Computed values

[PET-MAD-S 1.6 (machine-learned potential)] MgTiGa2 (No. 123): mean atomic volume = 16 Å3/atom
[GGA-PBEsol] MgZnO2 (No. 160), uniaxially strained by -3% along [11-20]: mean atomic volume = 12 Å3/atom